Calculated properties

Calculations on HfZr2Pt4As4 (space group Pm) with SevenNet-l3i5 (machine-learned potential) yield an arithmetic mean of the Voigt and Reuss shear moduli of 30.18 GPa, a Young's modulus (Voigt–Reuss–Hill average) of 83.24 GPa, a Poisson's ratio (Hill) of 0.379, a polycrystalline longitudinal sound velocity of 3.635 km s⁻¹, a polycrystalline shear wave velocity of 1.604 km s⁻¹ and an elastic-constant Debye temperature TD of 203.7 K.
With PBEsol, we obtain for Al3CoCu8Ti4 (space group P4/mmm, tetragonal) (-1.6% isotropic strain within the (001) plane) an average DOS within approximately ±0.4 eV of the Fermi level of 0.806 states/eV per atom, a spin polarization near the Fermi level of -13.01 %, a maximum site-projected spin moment of 1.323 μB and a mean biaxial stress (tension positive) of -1.348 GPa.
With PBEsol, we obtain for AuCu2GaS4 (space group I-42m) an average DOS within approximately ±0.2 eV of the Fermi level of 0.631 states/eV per atom.
With LDA, we obtain for Co3V (space group P63/mmc, hexagonal) an average DOS within approximately ±0.4 eV of the Fermi level of 1.070 states/eV per atom.